Relaxed structures from a DFT study of Zr at the Σ7 (321)[-111] symmetric tilt grain boundary in fcc Rh

They can include metastable forms and reference structures, such as a clean host or a free molecule. Learned potentials proposed many of the starting structures, and made any amorphous part.

A slab (Rh143Zr, net moment 3.7 μB), relaxed in r2SCAN with the first 24 atoms held:
144
Lattice="8.7772 -4.1051 0 2.1943 8.2103 0 0 0 36.84" pbc="T T F"
Rh 3.808 -0.15 16.514
Rh 1.614 3.955 16.514
Rh 8.196 3.955 16.514
Rh 6.025 -1.67 17.04
Rh 3.83 2.435 17.04
Rh 10.413 2.435 17.04
Rh 8.342 -2.913 17.57
Rh 6.148 1.192 17.57
Rh 3.953 5.297 17.57
Rh 1.571 -0.426 17.893
Rh 8.153 -0.427 17.893
Rh 5.959 3.678 17.893
Rh 4.862 -0.426 18.942
Rh 2.667 3.678 18.942
Rh 9.25 3.678 18.942
Rh 2.856 1.192 19.265
Rh 9.439 1.192 19.265
Rh 7.245 5.297 19.265
Rh 9.316 -1.67 19.795
Rh 7.122 2.435 19.795
Rh 4.927 6.54 19.795
Rh 0.517 -0.15 20.321
Rh 7.099 -0.15 20.321
Rh 4.905 3.955 20.321
Rh 1.694 0.468 6.492
Rh 8.277 0.468 6.492
Rh 6.082 4.573 6.492
Rh 3.844 -1.025 6.951
Rh 1.65 3.081 6.951
Rh 8.232 3.08 6.951
Rh 6.035 -2.502 7.415
Rh 3.841 1.603 7.415
Rh 1.646 5.708 7.415
Rh 6.04 0.141 7.868
Rh 3.845 4.246 7.868
Rh 10.428 4.246 7.868
Rh 8.212 -1.348 8.345
Rh 6.017 2.757 8.345
Rh 3.823 6.862 8.345
Rh 1.633 1.314 8.911
Rh 8.216 1.314 8.911
Rh 6.022 5.419 8.911
Rh 3.847 -0.136 9.418
Rh 1.653 3.969 9.418
Rh 8.235 3.969 9.418
Rh 6.045 -1.597 9.921
Rh 3.851 2.508 9.921
Rh 10.434 2.508 9.922
Rh 8.236 -3.061 10.416
Rh 6.041 1.045 10.416
Rh 3.847 5.15 10.416
Rh 1.64 -0.427 10.938
Rh 8.223 -0.427 10.938
Rh 6.029 3.678 10.938
Rh 1.64 2.212 11.424
Rh 8.223 2.211 11.424
Rh 6.029 6.317 11.424
Rh 3.84 0.739 11.919
Rh 1.646 4.844 11.919
Rh 8.229 4.844 11.919
Rh 6.027 -0.745 12.453
Rh 3.833 3.36 12.453
Rh 10.416 3.36 12.454
Rh 8.233 -2.212 12.944
Rh 6.038 1.893 12.944
Rh 3.844 5.998 12.944
Rh 1.651 0.436 13.453
Rh 8.233 0.436 13.453
Rh 6.039 4.541 13.453
Rh 3.845 -1.022 13.972
Rh 1.651 3.083 13.972
Rh 8.233 3.083 13.973
Rh 6.036 -2.488 14.482
Rh 3.842 1.617 14.482
Rh 1.648 5.722 14.482
Rh 6.023 0.141 15.003
Rh 3.829 4.246 15.004
Rh 10.412 4.246 15.004
Rh 8.22 -1.332 15.466
Rh 6.026 2.773 15.466
Rh 3.832 6.878 15.466
Rh 1.652 1.333 15.987
Rh 8.235 1.332 15.987
Rh 6.041 5.438 15.987
Rh 7.136 -2.772 20.846
Rh 4.945 1.335 20.846
Rh 2.75 5.441 20.845
Rh 4.926 -1.331 21.367
Rh 2.734 2.776 21.369
Rh 9.319 2.772 21.37
Rh 2.732 0.144 21.838
Rh 9.315 0.144 21.834
Rh 7.121 4.248 21.829
Rh 0.548 1.617 22.348
Rh 7.135 1.617 22.351
Rh 4.937 5.724 22.352
Rh 7.134 -1.024 22.859
Rh 4.943 3.085 22.857
Rh 2.748 7.187 22.869
Rh 4.943 0.435 23.379
Rh 2.749 4.547 23.382
Rh 9.328 4.541 23.38
Rh 4.941 -2.211 23.89
Rh 2.754 1.896 23.89
Rh 9.336 1.898 23.898
Rh 2.734 -0.744 24.39
Rh 9.318 -0.74 24.378
Rh 7.126 3.364 24.372
Rh 0.55 0.749 24.885
Rh 7.137 0.733 24.909
Rh 4.932 4.848 24.918
Rh 7.13 -1.9 25.416
Rh 4.933 2.209 25.402
Rh 2.742 6.32 25.43
Rh 4.933 -0.431 25.895
Rh 2.732 3.657 25.881
Rh 9.324 3.679 25.902
Rh 2.745 1.036 26.429
Rh 9.345 1.054 26.427
Rh 7.141 5.148 26.418
Rh 9.341 -1.596 26.903
Rh 7.116 2.502 26.881
Rh 4.943 6.615 26.937
Rh 7.153 -0.131 27.408
Rh 4.934 3.964 27.405
Rh 0.558 -0.14 27.479
Rh 7.138 -2.798 27.945
Rh 4.952 1.319 27.911
Rh 2.741 5.432 27.969
Rh 4.926 -1.346 28.491
Rh 2.726 2.739 28.46
Rh 9.307 2.78 28.495
Rh 7.138 4.221 28.939
Rh 2.75 0.115 28.987
Rh 9.349 0.181 28.985
Rh 7.133 1.601 29.42
Rh 0.534 1.659 29.43
Rh 4.981 5.685 29.421
Rh 7.147 -0.982 29.882
Rh 4.964 3.075 29.867
Zr 2.67 7.166 30.063
Rh 4.97 0.472 30.341
Rh 2.798 4.493 30.391
Rh 9.288 4.649 30.384

A slab (Rh143Zr, net moment 2.7 μB), relaxed in r2SCAN with the first 24 atoms held:
144
Lattice="8.7772 -4.1051 0 2.1943 8.2103 0 0 0 36.84" pbc="T T F"
Rh 3.808 -0.15 16.514
Rh 1.614 3.955 16.514
Rh 8.196 3.955 16.514
Rh 6.025 -1.67 17.04
Rh 3.83 2.435 17.04
Rh 10.413 2.435 17.04
Rh 8.342 -2.913 17.57
Rh 6.148 1.192 17.57
Rh 3.953 5.297 17.57
Rh 1.571 -0.426 17.893
Rh 8.153 -0.427 17.893
Rh 5.959 3.678 17.893
Rh 4.862 -0.426 18.942
Rh 2.667 3.678 18.942
Rh 9.25 3.678 18.942
Rh 2.856 1.192 19.265
Rh 9.439 1.192 19.265
Rh 7.245 5.297 19.265
Rh 9.316 -1.67 19.795
Rh 7.122 2.435 19.795
Rh 4.927 6.54 19.795
Rh 0.517 -0.15 20.321
Rh 7.099 -0.15 20.321
Rh 4.905 3.955 20.321
Rh 1.694 0.468 6.492
Rh 8.277 0.468 6.492
Rh 6.082 4.573 6.492
Rh 3.844 -1.024 6.951
Rh 1.65 3.081 6.951
Rh 8.232 3.081 6.951
Rh 6.035 -2.502 7.415
Rh 3.841 1.603 7.415
Rh 1.646 5.708 7.415
Rh 6.04 0.141 7.869
Rh 3.845 4.246 7.869
Rh 10.428 4.246 7.868
Rh 8.211 -1.348 8.345
Rh 6.017 2.757 8.345
Rh 3.823 6.862 8.345
Rh 1.633 1.314 8.911
Rh 8.216 1.314 8.911
Rh 6.022 5.419 8.911
Rh 3.847 -0.136 9.418
Rh 1.652 3.969 9.418
Rh 8.235 3.969 9.418
Rh 6.045 -1.597 9.922
Rh 3.851 2.508 9.922
Rh 10.434 2.508 9.922
Rh 8.235 -3.06 10.416
Rh 6.041 1.045 10.416
Rh 3.847 5.15 10.416
Rh 1.64 -0.427 10.938
Rh 8.223 -0.427 10.939
Rh 6.029 3.678 10.938
Rh 1.64 2.212 11.424
Rh 8.223 2.212 11.424
Rh 6.029 6.317 11.424
Rh 3.84 0.739 11.919
Rh 1.646 4.844 11.919
Rh 8.229 4.844 11.919
Rh 6.027 -0.745 12.454
Rh 3.833 3.36 12.453
Rh 10.416 3.36 12.454
Rh 8.233 -2.212 12.944
Rh 6.039 1.893 12.944
Rh 3.844 5.998 12.944
Rh 1.65 0.436 13.453
Rh 8.233 0.436 13.453
Rh 6.039 4.541 13.453
Rh 3.845 -1.023 13.972
Rh 1.651 3.083 13.972
Rh 8.234 3.083 13.973
Rh 6.036 -2.488 14.482
Rh 3.842 1.617 14.482
Rh 1.648 5.722 14.482
Rh 6.023 0.141 15.004
Rh 3.829 4.246 15.004
Rh 10.412 4.246 15.004
Rh 8.22 -1.332 15.466
Rh 6.026 2.773 15.466
Rh 3.832 6.878 15.466
Rh 1.653 1.333 15.987
Rh 8.235 1.332 15.987
Rh 6.041 5.438 15.987
Rh 7.138 -2.771 20.848
Rh 4.944 1.335 20.845
Rh 2.751 5.439 20.854
Rh 4.93 -1.332 21.368
Rh 2.733 2.775 21.37
Rh 9.316 2.772 21.366
Rh 2.732 0.142 21.827
Rh 9.314 0.139 21.836
Rh 7.12 4.244 21.829
Rh 0.55 1.619 22.353
Rh 7.131 1.613 22.355
Rh 4.94 5.72 22.351
Rh 7.14 -1.021 22.87
Rh 4.942 3.082 22.86
Rh 2.751 7.188 22.866
Rh 4.943 0.437 23.375
Rh 2.747 4.54 23.392
Rh 9.33 4.543 23.378
Rh 4.945 -2.217 23.885
Rh 2.743 1.895 23.891
Rh 9.331 1.9 23.87
Rh 2.74 -0.746 24.376
Rh 9.323 -0.744 24.396
Rh 7.127 3.356 24.383
Rh 0.55 0.717 24.899
Rh 7.139 0.738 24.925
Rh 4.938 4.841 24.917
Rh 7.138 -1.893 25.415
Rh 4.933 2.209 25.41
Rh 2.737 6.306 25.418
Rh 4.919 -0.43 25.873
Rh 2.733 3.676 25.916
Rh 9.326 3.675 25.893
Rh 9.343 1.032 26.449
Rh 2.743 1.055 26.417
Rh 7.151 5.15 26.412
Rh 9.338 -1.586 26.948
Rh 7.151 2.493 26.921
Rh 4.962 6.63 26.899
Rh 0.552 -0.143 27.403
Rh 7.136 -0.134 27.439
Rh 4.956 3.964 27.421
Rh 7.135 -2.745 27.934
Rh 4.927 1.294 27.911
Rh 2.757 5.409 27.931
Rh 4.902 -1.338 28.454
Rh 2.736 2.751 28.493
Rh 9.298 2.771 28.469
Rh 2.726 0.145 28.955
Rh 7.146 4.258 28.954
Zr 9.322 0.174 29.217
Rh 0.524 1.554 29.439
Rh 7.082 1.663 29.435
Rh 4.978 5.734 29.399
Rh 4.936 3.093 29.893
Rh 2.727 7.136 29.903
Rh 7.044 -1.078 29.96
Rh 4.952 0.482 30.331
Rh 9.367 4.531 30.355
Rh 2.89 4.594 30.417
